Computed values

ZnO, vacancy–sodium complex (Vac$_{\mathrm{O}}$–Na$_{\mathrm{Zn}}$), charge 0, spin 1/2, about Cs symmetry, nucleus: Zn with 3 O at 1.93 Å, 3.36 Å from the atom with the most spin | r2SCAN on HSE06 geometries (remark: this charge is never the stable one) | C$_Q$(⁶⁷Zn): 46.2 MHz | local spin population from Voronoi analysis: 0.147 electrons
diamond cubic Si (Fd-3m), Zn on Si's site next to interstitial Co, charge -1, spin 1, about C3v symmetry, nucleus: Zn with 4 Si at 2.30 to 2.43 Å and 1 Co at 2.40 Å, part of the defect, 2.4 Å from the atom with the most spin | PBEsol on HSE06 geometries | C$_Q$(⁶⁷Zn): -29.3 MHz | local spin population from Voronoi analysis: 0.115 electrons
monoclinic Ga$_2$O$_3$, zinc–nitrogen complex (Zn$_{\mathrm{Ga}}$–N$_{\mathrm{O}}$), charge +2, spin 1, on the Ga site with 4 O at a mean 1.84 Å and the O site with 3 Ga at a mean 1.91 Å, about C1 symmetry, nucleus: Zn with 3 O at 1.85 to 1.91 Å and 1 N at 2.20 Å, part of the defect, 2.2 Å from the atom with the most spin | r2SCAN on HSE06 geometries (remark: the ground state is unsure) | C$_Q$(⁶⁷Zn): 53.2 MHz | local spin population from Voronoi analysis: 0.047 electrons
bixbyite In2O3 (Ia-3), Zn on In's site next to Zr on In's site, charge +1, spin 1/2, on the In site with 6 O at a mean 2.19 Å and the In site with 6 O at a mean 2.19 Å, about C1 symmetry, nucleus: Zn with 5 O at 2.05 to 2.18 Å, part of the defect, 2.67 Å from the atom with the most spin | DD-PBE0 on HSE06 geometries | C$_Q$(⁶⁷Zn): -16.4 MHz | local spin population from Voronoi analysis: 0.001 electrons
GaN, zinc–manganese complex (Zn$_{\mathrm{Ga}}$–Mn$_{\mathrm{Ga}}$), charge +1, spin 1, about Cs symmetry, nucleus: Zn with 4 N at 1.99 to 2.18 Å, part of the defect, 3.24 Å from the atom with the most spin | DD-PBE0 on HSE06 geometries | C$_Q$(⁶⁷Zn): 30.9 MHz | local spin population from Voronoi analysis: 0.005 electrons
AlN, zinc–magnesium complex (Zn$_{\mathrm{Al}}$–Mg$_{\mathrm{Al}}$), charge +1, spin 3/2, about C1 symmetry, nucleus: Zn with 4 N at 1.92 to 2.07 Å, part of the defect, 4.92 Å from the atom with the most spin | HSE06 hybrid DFT (remark: the ground state is unsure) | C$_Q$(⁶⁷Zn): -36.5 MHz | electric field gradient asymmetry parameter: 0.40 | local spin population from Voronoi analysis: 0.100 electrons | s-orbital spin population in the atom's PAW sphere: -0.029 electrons | spin-up minus spin-down p occupation in the atom's PAW sphere: 0.050 electrons | d-orbital spin population in the atom's PAW sphere: 0.095 electrons
monoclinic InGaZnO$_4$ (#10), rhenium replacing gallium, Ga and Zn ordered in rows, charge +1, spin 3/2, about C1 symmetry, nucleus: Zn with 4 O at 1.95 to 1.98 Å, 3.52 Å from the atom with the most spin | r2SCAN on HSE06 geometries | C$_Q$(⁶⁷Zn): -8.27 MHz | local spin population from Voronoi analysis: 0.016 electrons
alpha-Al$_2$O$_3$, zinc–hafnium complex (Zn$_{\mathrm{Al}}$–Hf$_{\mathrm{Al}}$), charge -1, spin 1/2, about C1 symmetry, nucleus: Zn with 6 O at 1.91 to 2.25 Å, part of the defect, 2.82 Å from the atom with the most spin | HSE06 hybrid DFT | C$_Q$(⁶⁷Zn): 17.8 MHz | electric field gradient asymmetry parameter: 0.51 | local spin population from Voronoi analysis: 0.008 electrons | s-orbital spin population in the atom's PAW sphere: 0.001 electrons | spin-up minus spin-down p occupation in the atom's PAW sphere: 0.001 electrons | d-orbital spin population in the atom's PAW sphere: 0.001 electrons
A-type La$_2$O$_3$, zinc replacing lanthanum, charge +2, spin 3/2, about C3v symmetry, nucleus: Zn with 4 O at 2.00 to 2.06 Å, part of the defect, 3.36 Å from the atom with the most spin | r2SCAN on HSE06 geometries (remark: a lower, rearranged state exists; the ground state is unsure) | C$_Q$(⁶⁷Zn): 19.6 MHz | local spin population from Voronoi analysis: -0.009 electrons